First-principles data

manganese boride (Mn3B4) [Immm] by vdW-DF-cx -> heat of formation -0.4 eV/atom [experiment: formation enthalpy -236.4 kJ/mol (orthorhombic, 298 K)]